DFT results

When the nearest metal to an H on metal at an O vacancy holding two H (charge 0) in amorphous In-Ga-Zn-O (In:Ga:Zn = 10:1:1) is calculated with HSE06 ΔSCF on r2SCAN geometries (remark: not checked against measurements; a learned potential made the glass), the ΔEB(In 3d) relative to the In average in the defect-free film (mean of 7 sites where the atom is In) is 0.02 eV, the minimum In 3d core-level shift (CLS) across 7 In sites, referenced to the mean In binding energy in the defect-free film is -0.24 eV, the shift in In 3d core-electron binding energy (ΔCEBE) from the In average of the film without defects, maximum of 7 indium sites is 0.34 eV and the In 3d binding energy shift scatter (1σ, 7 sites where the selected atom is In) is 0.25 eV. We ran ωB97M-V//ωB97X-D3(BJ) on gaseous SbCl(OMe) (name: chloro(methoxo)antimony) (remark: not checked against measurements) and found that its adiabatic ionization energy (AIE) is 7.62 eV. We ran r2SCAN on an O atom (bonded to 2 In and 1 Ga; to 3 In and 1 Ga without the defect; 2.06 Å from the defect) at an O vacancy (charge +2; the missing O was bonded to 1 In and 2 Ga; nearest metals In at 2.1 Å, Ga at 2.2 Å, Ga at 2.3 Å, Ga at 2.7 Å and Ga at 3.2 Å) in amorphous In-Ga mixed oxide with a molar In-to-Ga ratio of 1:1 (remark: not checked against measurements; a learned potential made the glass; includes a lasting rearrangement of the glass; without the cell's charged background, about 0.2 eV higher per unit of positive charge; with the core hole its sign may differ) and found that its initial-state oxygen 1s core-electron binding energy minus its mean value in the film without defects is 0.07 eV and its initial-state O 1s core-level binding energy shift relative to the same atom in the defect-free structure is 0.51 eV. We ran PBE0-D3(BJ)//ωB97X-D3(BJ) on the gas-phase dissociative electron attachment e⁻ + Ir(OMe)3 → Ir(OMe)2⁻ + OCH3 (remark: not checked against measurements) and found that its thermodynamic threshold (T = 0 K) is 1.03 eV. When [ZnCl(OH)(H₂O)₂](aq) (distorted tetrahedral, singlet) is calculated with ωB97M-V/SMD//B3LYP-D4 with no outer waters, the Zn–Cl Wiberg bond index is 0.29, the Zn–hydroxido Wiberg BO is 0.25 and the zinc–water Wiberg bond order (WBO) is 0.10. We ran PBEsol on the non-polar Pbcn phase of Hf₀.₅Zr₀.₅O₂ with 12.5% of the cations replaced by Al and 12.5% by Ta (zero stress, one Hf₁₂Zr₁₂Al₄Ta₄O₆₄ special quasirandom structure (SQS)) (remark: not checked against measurements) and found that its total energy relative to the ferroelectric orthorhombic phase (Pca21) is 10.4 meV per formula unit. We ran r2SCAN on an In atom (bonded to 5 O at 2.09 to 2.31 Å) in amorphous InGaZnO4 (cooled at 3 K/ps) (defect-free, quenched sample 5) (remark: such values missed their lab check, which had only other elements; a learned potential made the glass) and found that its QCC C_Q for In-115 is -144 MHz and its EFG tensor asymmetry is 0.71. We ran r2SCAN+rVV10 on 3-hexyne adsorbed on a-SiO₂ with a surface OH coverage of 4.1 per nm² (simulation cell cross-section 1.45 nm²) (remark: one patch of a glass that a learned potential made; the slab has a lower form) and found that its Δμz of the cell on adsorption, with z along the outward normal and positive meaning positive end outward is 0.20 e Å, its zero-point energy (ZPE) contribution to the adsorption energy is 0.03 eV and its ΔS_ads (harmonic, 250 °C, 1 bar) is -158 J/(mol K).